We ran HSE06 on r2SCAN geometries on an In atom (bonded to 5 O; to 4 O without the defect; 2.58 Å from the defect) at interstitial H (charge -1; as a hydroxyl; nearest metals Ga at 2.3 Å, Ga at 2.5 Å, In at 2.6 Å, Ga at 2.6 Å and In at 2.9 Å) in a-In-Ga-O (cation ratio In:Ga = 1:1) (remark: such values missed their lab check, which had only other elements; a learned potential made the glass; metals trap two of the electrons, and in HSE06 such forms are almost never as stable as charge +1; includes a lasting rearrangement of the glass) and found that its ¹¹⁵In NQCC (C_Q) is 244 MHz.
When an In atom (bonded to 6 O at 2.14 to 2.32 Å) in a-In-Ga-O (cation ratio In:Ga = 2:1) (pristine, quenched model 5) is calculated with r2SCAN meta-GGA (remark: such values missed their lab check, which had only other elements; a learned potential made the glass; the sign means little, as η is near 1), the ¹¹⁵In NQCC (C_Q) is 84 MHz and the EFG asymmetry parameter η is 0.96.